First-principles data

Compound; Symmetry; Case; Theory; Result
Sn₂AsBr; No. 31; two-dimensional crystal, 1L; LDA; electron affinity (EA) 4.9 eV
Mg₂SSe; No. 160; -; r2SCAN; "lattice constant a 4.096 Å; lattice constant c 40.19 Å"